Relaxed structures from a DFT study of Sc on Si's site next to a vacancy of C in SiC (P63mc)

They can include metastable forms and reference structures, such as a clean host or a free molecule. Learned potentials proposed many of the starting structures, and made any amorphous part.

A periodic cell (C199ScSi199, charge -1), relaxed in r2SCAN:
399
Lattice="15.3893 0 0 -7.6947 13.3275 0 0 0 20.1545" pbc="T T T"
Si 0 0.002 -0.001
Si 6.155 0.002 -0.001
Si 9.234 0.001 0
Si 12.311 0.001 0
Si -1.539 2.666 -0.001
Si 7.695 2.666 -0.001
Si 10.772 2.665 0
Si -3.078 5.329 0.001
Si 9.233 5.329 0.001
Si -1.539 7.995 0
Si 1.538 7.997 0
Si 4.617 7.997 0
Si 7.694 7.995 0
Si 10.772 7.994 0.001
Si -6.156 10.663 0
Si -3.078 10.663 0
Si 0.001 10.663 -0.001
Si 3.078 10.663 0.001
Si 6.154 10.663 -0.001
C -0.001 0.003 1.886
C 3.078 0.006 1.883
C 6.156 0.003 1.886
C 9.234 0.003 1.888
C 12.31 0.003 1.888
C -1.54 2.669 1.887
C 1.536 2.672 1.881
C 4.619 2.672 1.881
C 7.695 2.669 1.887
C 10.772 2.667 1.889
C -3.078 5.332 1.89
C -0.002 5.335 1.886
C 3.078 5.337 1.884
C 6.157 5.335 1.886
C 9.233 5.332 1.89
C -4.617 7.996 1.887
C -1.539 7.997 1.886
C 1.538 8 1.889
C 4.617 8 1.889
C 7.694 7.997 1.886
C -6.157 10.665 1.886
C -3.077 10.665 1.886
C 0.001 10.665 1.885
C 3.078 10.664 1.89
C 6.154 10.665 1.885
Si 0 1.781 2.516
Si 3.078 1.787 2.509
Si 6.155 1.781 2.516
Si 9.233 1.779 2.52
Si 12.312 1.779 2.52
Si -1.539 4.445 2.52
Si 1.538 4.449 2.514
Si 4.617 4.449 2.514
Si 7.694 4.445 2.52
Si 10.772 4.444 2.521
Si -3.078 7.11 2.519
Si -0.001 7.112 2.519
Si 3.078 7.113 2.519
Si 6.156 7.112 2.519
Si 9.233 7.11 2.519
Si -4.617 9.774 2.514
Si -1.537 9.775 2.514
Si 1.538 9.778 2.522
Si 4.617 9.778 2.522
Si 7.692 9.775 2.514
Si -6.154 12.444 2.516
Si -3.08 12.444 2.516
Si 0 12.441 2.517
Si 3.078 12.442 2.521
Si 6.155 12.441 2.517
C 0.001 1.783 4.409
C 3.078 1.798 4.392
C 6.154 1.783 4.409
C 9.232 1.78 4.415
C 12.312 1.78 4.415
C -1.538 4.446 4.415
C 7.694 4.446 4.415
C 10.772 4.445 4.416
C 1.538 4.457 4.405
C 4.617 4.457 4.405
C -3.078 7.11 4.414
C -0.001 7.115 4.414
C 3.078 7.119 4.414
C 6.156 7.115 4.414
C 9.233 7.11 4.414
C -4.617 9.772 4.401
C -1.535 9.776 4.402
C 1.537 9.781 4.419
C 4.618 9.781 4.419
C 7.69 9.776 4.402
C -6.153 12.446 4.407
C -3.081 12.446 4.407
C 0.001 12.442 4.408
C 3.078 12.444 4.415
C 6.154 12.442 4.408
Si 0 0.002 5.03
Si 3.078 0.023 5.032
Si 6.155 0.002 5.03
Si 9.232 0.003 5.038
Si 12.312 0.003 5.038
Si -1.536 2.668 5.04
Si 1.541 2.681 5.026
Si 4.615 2.681 5.026
Si 7.691 2.668 5.04
Si 10.772 2.667 5.04
Si -3.077 5.334 5.039
Si 0 5.339 5.038
Si 3.078 5.342 5.035
Si 6.156 5.339 5.038
Si 9.232 5.334 5.039
Si -4.617 8 5.035
Si -1.54 8.004 5.036
Si 1.537 8.005 5.04
Si 4.618 8.005 5.04
Si 7.696 8.004 5.036
Si -6.155 10.664 5.021
Si -3.079 10.664 5.021
Si -0.006 10.668 5.041
Si 3.078 10.669 5.043
Si 6.161 10.668 5.041
C 6.159 -0.001 6.907
C 9.233 0.002 6.926
C 12.311 0.002 6.926
C 15.385 -0.001 6.907
C 3.078 0.061 6.9
C -1.537 2.668 6.928
C 1.536 2.697 6.903
C 4.619 2.697 6.903
C 7.692 2.668 6.928
C 10.772 2.666 6.929
C -3.078 5.332 6.928
C -0.004 5.344 6.925
C 3.078 5.347 6.923
C 6.159 5.344 6.925
C 9.233 5.332 6.928
C -4.617 7.996 6.924
C -1.544 8.003 6.927
C 1.535 8.008 6.929
C 4.62 8.008 6.929
C 7.699 8.003 6.927
C -3.073 10.651 6.887
C -0.013 10.672 6.935
C 3.078 10.671 6.933
C 6.168 10.672 6.935
C 9.228 10.651 6.887
Si 1.508 0.929 7.541
Si 4.647 0.929 7.541
Si -4.617 11.573 7.506
Si 7.691 0.886 7.56
Si 10.772 0.887 7.559
Si 13.854 0.886 7.56
Si 0 3.568 7.56
Si 3.078 3.566 7.55
Si 6.155 3.568 7.56
Si 9.231 3.553 7.559
Si 12.313 3.553 7.559
Si -1.542 6.228 7.558
Si 1.537 6.23 7.558
Si 4.618 6.23 7.558
Si 7.697 6.228 7.558
Si 10.772 6.219 7.558
Si -3.085 8.897 7.551
Si -0.009 8.895 7.559
Si 3.078 8.893 7.559
Si 6.164 8.895 7.559
Si 9.24 8.897 7.551
Si -1.576 11.555 7.556
Si 1.53 11.555 7.56
Si 4.625 11.555 7.56
Si 7.731 11.555 7.556
C 1.405 0.979 9.379
C 4.75 0.979 9.379
C 3.078 3.569 9.443
C 7.714 0.88 9.455
C 10.772 0.882 9.455
C 13.83 0.88 9.455
C 9.233 3.549 9.454
C 12.312 3.549 9.454
C -0.01 3.585 9.453
C 6.165 3.585 9.453
C -1.548 6.231 9.455
C 1.535 6.232 9.453
C 4.62 6.232 9.453
C 7.704 6.231 9.455
C 10.772 6.202 9.455
C -3.101 8.872 9.453
C -0.015 8.893 9.457
C 3.078 8.89 9.455
C 6.17 8.893 9.457
C 9.257 8.872 9.453
C 1.515 11.549 9.458
C 4.64 11.549 9.458
C -1.651 11.557 9.463
C 7.806 11.557 9.463
Sc -4.617 13.028 9.775
Si 0.009 0.027 10.073
Si 6.146 0.027 10.073
Si 9.235 0.001 10.08
Si 12.31 0.001 10.08
Si -1.533 2.664 10.072
Si 1.535 2.667 10.061
Si 4.62 2.667 10.061
Si 7.688 2.664 10.072
Si 10.772 2.66 10.076
Si -0.006 5.343 10.076
Si 3.078 5.336 10.071
Si 6.161 5.343 10.076
Si 9.232 5.323 10.078
Si 12.313 5.323 10.078
Si -1.548 8.002 10.084
Si 1.534 8.005 10.078
Si 4.621 8.005 10.078
Si 7.703 8.002 10.084
Si 10.772 7.967 10.083
Si -0.05 10.663 10.088
Si 3.078 10.662 10.079
Si 6.205 10.663 10.088
Si -6.037 10.597 10.168
Si -3.197 10.597 10.168
C -1.536 2.66 11.965
C 1.541 2.657 11.957
C 4.614 2.657 11.957
C 7.691 2.66 11.965
C 10.772 2.66 11.966
C 0.002 5.329 11.967
C 3.078 5.33 11.962
C 6.154 5.329 11.967
C 9.232 5.323 11.968
C 12.313 5.323 11.968
C -1.539 7.99 11.974
C 1.537 7.997 11.967
C 4.618 7.997 11.967
C 7.695 7.99 11.974
C 10.772 7.983 11.978
C -3.07 10.629 12.036
C 9.226 10.629 12.035
C -0.01 10.659 11.973
C 3.078 10.662 11.967
C 6.165 10.66 11.973
C -7.689 13.32 11.97
C -4.617 13.286 12.03
C -1.545 13.32 11.97
C 1.538 13.322 11.97
C 4.617 13.322 11.97
Si 3.078 1.728 12.565
Si 0.009 1.769 12.591
Si 6.146 1.769 12.591
Si 9.23 1.773 12.595
Si 12.314 1.773 12.595
Si -1.535 4.435 12.594
Si 1.542 4.429 12.589
Si 4.613 4.429 12.589
Si 7.69 4.435 12.594
Si 10.772 4.436 12.596
Si -3.077 7.098 12.604
Si 0.001 7.101 12.598
Si 3.078 7.105 12.594
Si 6.154 7.101 12.598
Si 9.232 7.098 12.604
Si -4.617 9.754 12.646
Si -1.534 9.76 12.624
Si 1.536 9.774 12.596
Si 4.619 9.774 12.596
Si 7.689 9.76 12.624
Si -6.136 12.434 12.611
Si -3.098 12.434 12.611
Si -0.009 12.44 12.599
Si 3.078 12.439 12.599
Si 6.165 12.44 12.599
C 0.001 1.771 14.492
C 3.078 1.775 14.488
C 6.154 1.771 14.492
C 9.233 1.774 14.493
C 12.312 1.774 14.493
C -1.538 4.437 14.492
C 1.54 4.438 14.489
C 4.616 4.438 14.489
C 7.693 4.437 14.492
C 10.772 4.438 14.493
C -3.077 7.102 14.5
C 0.002 7.103 14.495
C 3.078 7.105 14.491
C 6.154 7.103 14.495
C 9.232 7.102 14.5
C -4.617 9.761 14.528
C -1.53 9.761 14.515
C 1.54 9.771 14.493
C 4.615 9.771 14.493
C 7.685 9.761 14.515
C -6.167 12.425 14.516
C -3.067 12.425 14.516
C 0.001 12.434 14.497
C 3.078 12.436 14.495
C 6.154 12.434 14.497
Si -1.535 2.659 15.113
Si 1.545 2.658 15.109
Si 4.61 2.658 15.109
Si 7.69 2.659 15.113
Si 10.772 2.661 15.114
Si 0.003 5.324 15.112
Si 3.078 5.325 15.11
Si 6.152 5.324 15.112
Si 9.232 5.324 15.116
Si 12.313 5.324 15.116
Si -1.535 7.988 15.125
Si 1.54 7.994 15.114
Si 4.616 7.994 15.114
Si 7.691 7.988 15.125
Si 10.772 7.986 15.13
Si -3.072 10.656 15.131
Si 0.003 10.659 15.122
Si 3.078 10.66 15.115
Si 6.152 10.659 15.122
Si 9.227 10.656 15.131
Si -4.617 13.321 15.107
Si -1.54 13.321 15.12
Si 1.538 13.324 15.115
Si 4.618 13.324 15.115
Si 7.695 13.321 15.12
C 6.158 -0.001 17.011
C 15.386 -0.001 17.011
C 1.538 2.663 17.003
C 4.617 2.663 17.003
C 7.694 2.663 17.004
C 10.772 2.663 17.005
C 13.85 2.663 17.004
C 0 5.328 17.004
C 3.078 5.329 17.002
C 6.155 5.328 17.004
C 9.233 5.326 17.007
C 12.311 5.326 17.007
C -1.539 7.99 17.012
C 1.539 7.995 17.005
C 4.616 7.995 17.005
C 7.694 7.99 17.012
C 10.772 7.988 17.016
C -3.076 10.656 17.018
C 0.002 10.661 17.011
C 3.078 10.66 17.006
C 6.153 10.661 17.011
C 9.231 10.656 17.018
C -4.617 13.325 17.006
C 1.539 13.326 17.006
C 4.616 13.326 17.006
Si 1.54 0.886 17.633
Si 4.615 0.886 17.633
Si 7.694 0.887 17.637
Si 10.772 0.887 17.635
Si 13.85 0.887 17.637
Si 0.001 3.551 17.632
Si 3.078 3.551 17.631
Si 6.154 3.551 17.632
Si 9.233 3.55 17.635
Si 12.312 3.55 17.635
Si -1.539 6.214 17.637
Si 1.539 6.217 17.633
Si 4.616 6.217 17.633
Si 7.694 6.214 17.637
Si 10.772 6.213 17.639
Si -3.078 8.881 17.642
Si 0 8.883 17.637
Si 3.078 8.884 17.635
Si 6.155 8.883 17.637
Si 9.233 8.881 17.642
Si -4.617 11.549 17.638
Si -1.539 11.55 17.639
Si 7.694 11.55 17.639
Si 1.54 11.55 17.637
Si 4.615 11.55 17.637
C 1.538 0.89 19.529
C 4.617 0.89 19.529
C 7.696 0.889 19.532
C 10.772 0.889 19.531
C 13.849 0.889 19.532
C -0.002 3.555 19.528
C 3.078 3.556 19.527
C 6.157 3.555 19.528
C 9.234 3.553 19.531
C 12.311 3.553 19.531
C -1.54 6.218 19.531
C 1.538 6.221 19.529
C 4.617 6.221 19.529
C 7.695 6.218 19.531
C 10.772 6.216 19.533
C -3.078 8.883 19.535
C 0 8.885 19.532
C 3.078 8.886 19.531
C 6.155 8.885 19.532
C 9.233 8.883 19.535
C -4.617 11.551 19.533
C -1.538 11.551 19.533
C 1.54 11.552 19.532
C 4.615 11.552 19.532
C 7.693 11.551 19.533
Si 1.538 2.667 20.149
Si 4.617 2.667 20.149
Si 3.078 0.002 20.152
Si -0.001 5.331 20.152
Si 3.078 5.332 20.151
Si 6.156 5.331 20.152
